formula; symmetry; system; theory; remark; lowest principal value of the elastic dipole (positive if it expands the crystal) (charge 0) [eV]; middle principal value of the elastic dipole (positive if it expands the crystal) (charge 0) [eV]; highest principal value of the elastic dipole (positive if it expands the crystal) (charge 0) [eV]
anatase TiO2; I4_1/amd, tetragonal; iron dopant on a titanium site, energetically preferred configuration in each charge state; r2SCAN meta-GGA; "the supercell may bias an open shell's anisotropy; not checked against measurements"; -3.1; 0.4; 0.4